Computed values

According to PBEsol, Rb5Cl3Br2 [Immm] (-0.5% biaxial strain in the (001) plane) has an E(ε) − E(0) of 0.319 meV/atom and an average in-plane stress (tensile positive) of -0.140 GPa.
According to Tersoff (force field), SiGe [Pmm2] has a volume of 21.3 A^3/atom.
At the PBE level, BiF₃ [Pnma] (-4.5% biaxial strain in the (001) plane) (remark: doubtful) shows a hole effective mass (harmonic mean over directions) of 1.892 m_e.
At the PET-OMAD-S (machine-learned potential) level, Li₃PS₄ [I4̄2m] shows a volume of 19.1 A^3/atom.
At the r2SCAN level, V₂Rb₆O₇ [P2₁/c] shows a calculated E_CBM − E_VBM over the mesh k-points only (may exceed the true E_g, taken as 0 if below 0.1 eV) of 0.54 eV.
According to PBE, Mn2Au2P [Cccm] has a unit-cell edge length a of 6.682 angstrom, a unit cell dimension b of 7.836 angstrom and a lattice parameter c of 6.329 angstrom.
At the WC level, Ag₄Te₃ [R3̄m] shows a near-Fermi-level density of states (DOS, window half-width ≈ 0.2 eV) of 0.553 states/eV per atom.
According to PBE, GdLaO₃ [P3m1] (-2% biaxial strain in the (0001) plane) has a volume of 15.3 A^3/atom.
According to SevenNet-0 (machine-learned potential), InScN₂ [R3̄m] (-2.25% uniaxial strain along [0001]) has a volume of 12.0 A^3/atom.
At the PBE level, Ge₃Si₃N₈ [C2] (-0.5% uniaxial strain along [100]) shows a unit-cell edge length a of 9.384 angstrom, a unit cell dimension b of 6.704 angstrom, a lattice parameter c of 6.603 angstrom, a ρ_calc of 4.626 g/cm³, an avg. NN distance r_NN of 1.771 angstrom and a shortest center-to-vertex distance in the Ge coordination polyhedron of 1.847 angstrom.
According to HSEsol, TiCdNSb [P3m1] has a calculated smallest valence-to-conduction band gap at the same k-point of 1.379 eV.
At the r2SCAN level, Pd₃Co₂Fe₅ [P4/mmm] shows a density of states at the Fermi level of 0.449 states/eV per atom, a spin polarisation in the vicinity of the Fermi level of -45.26 % and a highest spin magnetic moment among all atomic sites of 3.322 μB.
According to PBEsol, ZnMgO₂ [C2/m] (-3.6% uniaxial strain along [100], other dimensions held) has an E(ε) − E(0) of 13.86 meV/atom and a uniaxial normal stress (compression negative) of -12.19 GPa.
According to LDA, Al₅YN₆ [P3m1] has a calculated band gap of 2.55 eV.
At the r2SCAN level, Li₂Ba₂CS [P6̄m2] shows a ΔH_f of -0.54 eV atom⁻¹.
According to PBEsol, Mn₂SrBaO₆ [P6̄m2] (spins ferromagnetic) has a volume of 12.8 A^3/atom.
Experiment gives Fe4N (P-43m) a = 3.795 Å (cubic). Experiment gives Fe4N (roaldite, γ', Pm-3m) a density of 7.21 g/cm³. At the PBE level, Fe₄N [P4̄3m] shows a unit-cell edge length a of 3.839 angstrom, a ρ_calc of 6.967 g/cm³ and an avg. NN distance r_NN of 1.777 angstrom.
At the PBEsol level, MnFePd3Pt3 [Amm2] shows a near-Fermi-level density of states (DOS, window half-width ≈ 0.2 eV) of 0.749 states/eV per atom, a spin polarisation in the vicinity of the Fermi level of -0.45 % and a highest spin magnetic moment among all atomic sites of 3.757 μB.
At the PBE level, AlAgTe₂ [I4̄2d] (+0.8% biaxial strain in the (001) plane) shows a hole effective mass (harmonic mean over directions) of 0.246 m_e, an E(ε) − E(0) of 0.563 meV/atom and an average in-plane stress (tensile positive) of 0.358 GPa.
At the vdW-DF-cx level, SnSi₃C₂Ge₂ [Pm] shows a near-Fermi-level density of states (DOS, window half-width ≈ 0.2 eV) of 0.258 states/eV per atom.
At the PBEsol level, zircon-type ScPO4 [I41/amd] (+1% biaxial strain in the (001) plane) (remark: without LO-TO splitting) shows a highest-frequency Γ mode without LO–TO splitting of 1047 cm^-1.
At the PET-OMat-S (machine-learned potential) level, Pb₅Li₁₈Si₃ [P3m1] shows an elastic constant C44 of 13.85 GPa, a ν_H of 0.269, a longitudinal wave speed c_L in a polycrystal of 3.497 km/s, a polycrystalline shear wave velocity of 1.966 km/s and a Debye temperature from elastic constants of 247.8 K.
According to PBEsol, MgPbS₂ [R3̄m] has a ΔH_f of -0.97 eV atom⁻¹.
According to r2SCAN, spinel Ni₂CuS₄ has a near-Fermi-level density of states (DOS, window half-width ≈ 0.4 eV) of 0.553 states/eV per atom.